Simulation summary

According to r2SCAN+rVV10, a single Mo adatom on W(110) under 3% of biaxial tension has a d<sub>min</sub>(adatom–W) at the lowest-energy adsorption site of 2.44 Å, a h<sub>ad</sub> at the global-minimum site (zero at the clean surface's outermost atom) of 1.79 Å, a Bader charge q in the most favorable site of -0.13 e and an abs(μ<sub>spin</sub>) on the adatom (Hirshfeld, lowest site) of 0.00 μ_B.